Calculated properties

Ga4Al4N7As [Cm, #8], point defect B_Al (site 1 of 4), substitution level 1/8 by r2SCAN => density of states N(E) averaged over approximately EF ± 0.4 eV 0.032 states/eV per atom
ThAu2Si2 [I4/mmm, #139] by PBEsol => density of states N(E) averaged over approximately EF ± 0.2 eV 0.334 states/eV per atom
Cs2WBr6 [Fm-3m, #225], (111) slab, 12.2-Å-thick slab by r2SCAN => surface energy 0.09 J/m2
Ti2V2AlN3 [P63/mmc, #194] by HSE06 => B0 242 GPa
thortveitite-type Sc2Ge2O7 [C2/m] by r2SCAN => length of lattice vector a 6.567 Å, lattice constant b 8.701 Å, unit-cell edge length c 4.921 Å, β (conventional cell) 102.7 deg
RbBS3 [P21/c, #14], (001) slab, 5.6-Å-thick slab by r²SCAN+D3(BJ) => IP 4.95 eV
SrNi4Ga2 [I4/mcm, #140], (101) slab, 10.5-Å-thick slab by r2SCAN => avg. NN distance rNN 2.448 Å, separation of the film's two opposite outermost atomic planes 9.668 Å, minimum atomic pair distance r_min 2.276 Å
PdAu2Sn6 [C2/m, #12], (100) slab, 15.1-Å-thick slab by vdW-DF-cx (remark: doubtful: it includes the strain energy of another functional's geometry) => surface energy 0.88 J/m2
TiV3C2P2 [P3m1, #156], (11-20) slab, 7.6-Å-thick slab by HSEsol => density of states N(E) averaged over approximately EF ± 0.2 eV 0.376 states/eV per atom
NaIO3 [Pnma] by r²SCAN+D3(BJ) => calculated largest energy gap near the Fermi level 4.170 eV, calculated occupied-unoccupied gap 4.170 eV
Y6BiSe5 [C2/m, #12], point defect Cl_Se (site 2 of 3), substitution level 1/15 by PBEsol => density of states N(E) averaged over approximately EF ± 0.4 eV 0.465 states/eV per atom
Po [R-3m, #166], (10-10) slab, 8.2-Å-thick slab by HSE06 (remark: doubtful: it includes the strain energy of another functional's geometry) => surface energy 0.16 J/m2